Computed values

[r²SCAN] Ca₅Mg (P-6m2, no. 187), neutral magnesium antisite on the calcium site (site 2 of 3), supercell size: 24 atoms: density of states within about 0.4 eV of the Fermi level = 1.045 states/eV per atom
[PBEsol] TiPt₅ (P2/m, no. 10): density of states within about 0.4 eV of the Fermi level = 0.799 states/eV per atom
[r²SCAN] Fe₂PtNi (I4/mmm, no. 139), neutral vacant platinum site, supercell size: 32 atoms: density of states within about 0.4 eV of the Fermi level = 0.631 states/eV per atom, spin polarisation near the Fermi level = -60.17 %, largest spin moment on one atom = 3.134 μB
[optB86b-vdW] Ni₃InSnS₂ (R-3m, no. 166), germanium-for-indium substitution, 1 out of 4: density of states within about 0.4 eV of the Fermi level = 0.523 states/eV per atom